Computed values

Sc8MgC5 (C2/m) by r2SCAN => CIELAB lightness L* 69, redness (a*) 0.00, CIELAB yellow-blue coordinate b* 2, CIELAB chroma 2
Sc5VRu6 (Cmmm) by r2SCAN => CIELAB lightness L* 78, redness (a*) -2, CIELAB yellow-blue coordinate b* 2, CIELAB chroma 3
TaGa2 (Cmcm) by r2SCAN => CIELAB lightness L* 74, redness (a*) 1, CIELAB yellow-blue coordinate b* -2, CIELAB chroma 2
Pd2HfSn (Pmmn) by r2SCAN => CIELAB lightness L* 75, redness (a*) 3, CIELAB yellow-blue coordinate b* 1, CIELAB chroma 3
U2RhC2 (I4/mmm) by r2SCAN => CIELAB lightness L* 76, redness (a*) 1, CIELAB yellow-blue coordinate b* 0.00, CIELAB chroma 1
Mg2Co3P (R-3m) by r2SCAN => CIELAB lightness L* 82, redness (a*) 0.00, CIELAB yellow-blue coordinate b* 7, CIELAB chroma 7
Pd2Ga3 (P-3m1) by r2SCAN => CIELAB lightness L* 80, redness (a*) -1, CIELAB yellow-blue coordinate b* 2, CIELAB chroma 2
TiRhIrAl (F-43m) by r2SCAN => CIELAB lightness L* 75, redness (a*) 0.00, CIELAB yellow-blue coordinate b* 6, CIELAB chroma 6